| crystal | symmetry | case | theory | remark | result | experiment |
|---|---|---|---|---|---|---|
| monoclinic Hf2ZrTiN4 (hafnium zirconium titanium nitride) | #10 | - | PET-OMAD-S (machine-learned potential) | - | frequency of the lowest Γ-point optical mode (negative values denote imaginary frequencies) 122.0 cm-1 | - |
| antiperovskite La3InN | #221 | biaxial ε∥ = -1%, (001) plane | MACE-MPA-0 (machine-learned potential) | - | frequency of the lowest Γ-point optical mode (negative values denote imaginary frequencies) 41.58 cm-1 | - |
| SnGe3 | P3m1 | +3% shear strain between [1-100] and [11-20] | PET-MAD-S 1.6 (machine-learned potential) | - | frequency of the lowest Γ-point optical mode (negative values denote imaginary frequencies) 39.24 cm-1 | - |
| 1T-platinum diselenide | - | - | PBE+D3(BJ) | - | frequency of the lowest Γ-point optical mode (negative values denote imaginary frequencies) 160.3 cm-1 | - |
| anti-CdCl2-type caesium oxide | #166 | biaxial ε∥ = +1.2%, (0001) plane | PBEsol | - | frequency of the lowest Γ-point optical mode (negative values denote imaginary frequencies) 49.45 cm-1; average ε∞ 4.542; orientationally averaged refractive index in the long-wavelength limit 2.131 | - |
| monoclinic Sc4YN5 (scandium yttrium nitride) | #12 | - | PET-MAD-S 1.6+D3(BJ) (machine-learned potential) | - | frequency of the lowest Γ-point optical mode (negative values denote imaginary frequencies) 178.9 cm-1 | - |
| tetragonal Ir-Pt-Al compound IrPtAl2 | #123 | biaxial ε∥ = +2%, (001) plane | PBE | - | frequency of the lowest Γ-point optical mode (negative values denote imaginary frequencies) 54.43 cm-1 | - |
| hexagonal HfFe6Si6 (hafnium iron silicide) | #191 | - | PET-OMat-S (machine-learned potential) | not the ground state | frequency of the lowest Γ-point optical mode (negative values denote imaginary frequencies) 108.5 cm-1 | - |
| L12 Cu3Ag | - | +2% biaxial strain parallel to (001), zero out-of-plane strain | PBEsol | - | frequency of the lowest Γ-point optical mode (negative values denote imaginary frequencies) 116.0 cm-1 | - |
| PbFBr | P4/nmm | - | PBE | - | frequency of the lowest Γ-point optical mode (negative values denote imaginary frequencies) 32.89 cm-1; average ε∞ 4.894; orientationally averaged refractive index in the long-wavelength limit 2.212 | - |
| orthorhombic PtCoSi2 (platinum cobalt silicide) | #26 | - | PET-OMat-S (machine-learned potential) | - | frequency of the lowest Γ-point optical mode (negative values denote imaginary frequencies) 81.44 cm-1 | - |
| trigonal Rh-Au-Sn compound RhAuSn2 | #164 | - | PET-OMat-S (machine-learned potential) | - | frequency of the lowest Γ-point optical mode (negative values denote imaginary frequencies) 74.90 cm-1 | - |
| hexagonal HfSn5O6 (hafnium tin oxide) | #174 | - | PET-OMat-S (machine-learned potential) | - | frequency of the lowest Γ-point optical mode (negative values denote imaginary frequencies) -56.11 cm-1 | - |
| monoclinic zinc metastannate | #13 | - | PBE | - | frequency of the lowest Γ-point optical mode (negative values denote imaginary frequencies) 39.63 cm-1 | - |
| tetragonal ordered Si0.25Ge0.75 | #115 | - | LDA | - | frequency of the lowest Γ-point optical mode (negative values denote imaginary frequencies) 88.75 cm-1 | - |
| wurtzite gallium arsenide | #186 | biaxial ε∥ = -3%, (0001) plane | MACE-MPA-0 (machine-learned potential) | - | frequency of the lowest Γ-point optical mode (negative values denote imaginary frequencies) 67.06 cm-1 | - |
| trigonal rubidium hexafluoroplatinate(IV) | #164 | - | r2SCAN | - | frequency of the lowest Γ-point optical mode (negative values denote imaginary frequencies) 75.87 cm-1; average ε∞ 2.370; orientationally averaged refractive index in the long-wavelength limit 1.539; optical anisotropy Δn (ne − no) -0.036 | refractive index 1.508 (single crystal, least principal value) |
| LaAl3O6 | P3m1 | - | MACE-MPA-0 (machine-learned potential) | - | frequency of the lowest Γ-point optical mode (negative values denote imaginary frequencies) 37.77 cm-1 | - |
| rhombohedral Tl3AsS3 | #160 | biaxial ε∥ = +1%, (11-20) plane | PBEsol | - | frequency of the lowest Γ-point optical mode (negative values denote imaginary frequencies) 23.23 cm-1 | - |
| hexagonal carbon dioxide | #180 | - | r2SCAN+D3(BJ) | - | frequency of the lowest Γ-point optical mode (negative values denote imaginary frequencies) -263.5 cm-1; average ε∞ 3.155; orientationally averaged refractive index in the long-wavelength limit 1.776; optical anisotropy Δn (ne − no) 0.002 | CO2 (solid, Pa-3): refractive index 1.41 (at 589 nm) |
| niobium diselenide | - | two-dimensional structure | LDA | - | frequency of the lowest Γ-point optical mode (negative values denote imaginary frequencies) 130.3 cm-1 | - |
| trigonal ordered Sc0.5Ga0.5N | #156 | - | r2SCAN | - | frequency of the lowest Γ-point optical mode (negative values denote imaginary frequencies) 151.3 cm-1 | - |
| cubic Hf-Pt-Sn compound HfPtSn | #216 | - | LDA | - | frequency of the lowest Γ-point optical mode (negative values denote imaginary frequencies) 157.9 cm-1 | - |
| wurtzite gallium nitride | - | under 2.5 GPa | Tersoff (force field) | - | frequency of the lowest Γ-point optical mode (negative values denote imaginary frequencies) 153.1 cm-1 | - |
| hexagonal Ag-Ni-Al compound AgNiAl2 | #187 | - | EAM (force field) | doubtful: it relaxed to a cell whose proportions differ from the given one's by over 8% | frequency of the lowest Γ-point optical mode (negative values denote imaginary frequencies) 55.68 cm-1 | - |
| tetragonal HfTaC2 (hafnium tantalum carbide) | #123 | under 20 GPa | PBE | - | frequency of the lowest Γ-point optical mode (negative values denote imaginary frequencies) 172.1 cm-1 | - |
| MoSeTe | - | two-dimensional structure | PBEsol | - | frequency of the lowest Γ-point optical mode (negative values denote imaginary frequencies) 87.66 cm-1 | - |
| orthorhombic ordered Zr0.25Ti1.75N | #38 | -2% [001] uniaxial strain | PBE | - | frequency of the lowest Γ-point optical mode (negative values denote imaginary frequencies) 71.93 cm-1 | - |
| cubic BST50 | #225 | - | LDA | - | frequency of the lowest Γ-point optical mode (negative values denote imaginary frequencies) -73.34 cm-1 | - |
| fluorite-type nickel disilicide | - | +2% strain along [111], no Poisson relaxation | PBE | - | frequency of the lowest Γ-point optical mode (negative values denote imaginary frequencies) 274.8 cm-1 | - |
| orthorhombic ordered Ge0.125Si0.875 | #25 | - | PET-OMat-S (machine-learned potential) | - | frequency of the lowest Γ-point optical mode (negative values denote imaginary frequencies) 112.4 cm-1 | - |
| cubic triiron silicide | #221 | fixed Fe3Ge cell | PET-OMat-S (machine-learned potential) | - | frequency of the lowest Γ-point optical mode (negative values denote imaginary frequencies) 195.4 cm-1 | - |